Calculated properties

When an atomically thin sheet of MgPSe3 in R-3 (thickness 1 layer) is calculated with HSEsol, the electron affinity is 3.60 eV. We ran DFT (PBEsol) on CuLaSrTe3 in P21/m and found that its lowest optical phonon at the zone centre (negative if imaginary) is 21.45 cm⁻¹. When Sn2Cr in Fddd is calculated with PET-OMat-S (machine-learned potential) (remark: not the ground state; doubtful: it relaxed to a cell whose proportions differ from the given one's by over 8%), the volume is 21.0 Å³ per atom. When BaScAuTe3 in P21/m is calculated with hybrid DFT (HSE06), the volume is 31.1 Å³ per atom. We ran TASK on a (010)-oriented Ag3BrI2 surface in Imm2 (13.5 Å slab) and found that its ionization potential is 6.21 eV. We ran DFT (r2SCAN) on Ba4GeTeI2 in P2/m and found that its shear modulus (Hill average) is 12.45 GPa, its Young's modulus (Hill average) is 31.36 GPa, its Poisson's ratio (Hill average) is 0.259, its longitudinal speed of sound in a polycrystal is 2.873 km/s, its transverse speed of sound in a polycrystal is 1.638 km/s and its elastic Debye temperature is 152.5 K. We ran hybrid DFT (HSE06) on Ag3Mg4Ge in R-3m and found that its density of states within about 0.2 eV of the Fermi level is 0.256 states/eV per atom. When a neutral Ru-on-La antisite in La2Ru3Ni in R-3m (24-atom cell, from the pure elements) is calculated with DFT (r2SCAN), the formation energy is 2.96 eV. We ran DFT (r2SCAN) on the (010) surface of MgCu2In2S5 in Cm (5.9 Å film) and found that its theoretical band gap is 0.00 eV. When a neutral Sb vacancy defect (VSb) (site 2 of 3) in Ga7P4Sb3 in Cm (42 atoms/cell) is calculated with r2SCAN0 (remark: doubtful), the net spin moment of the cell is 0.500 μB and the largest spin moment on one atom is 0.072 μB. When a (11-20) surface slab of Ga2ZnPdSc4 (~9 Å slab cut parallel to the {110} planes of the cubic parent structure) is calculated with DFT (PBEsol), the density of states within about 0.2 eV of the Fermi level is 0.875 states/eV per atom. We ran hybrid DFT (HSE06) on the neutral Se self-interstitial (Se_i) in KAsSeO6 in P312 (27 atoms/cell) and found that its theoretical widest gap near the Fermi level is 2.922 eV and its theoretical gap between filled and empty levels is 2.922 eV.